Calculated properties

AM05 predicts that a neutral Sb monovacancy (site 1 of 2) in Al6PAs3Sb2 (P3m1, trigonal) (48-site supercell) (remark: doubtful: the moment doesn't fit the electron count, so bands are partly filled on this k-mesh) has a net spin magnetization integrated over the cell of 0.824 μB and a maximum site-projected spin moment of 0.062 μB.